When AgCoMn2Sb2 in R3m (uniaxially strained by -2% along [11-20]) is calculated with MACE-MPA-0 (machine-learned potential), the strain energy Es is 1.518 meV per atom and the uniaxial stress (tension positive) is -1.236 GPa.
When WMoN2 in P-3m1 (+0.8% biaxial strain in the (10-10) plane) is calculated with MACE-MPA-0 (machine-learned potential), the strain energy Es is 3.271 meV per atom and the average in-plane stress (tensile positive) is 6.517 GPa.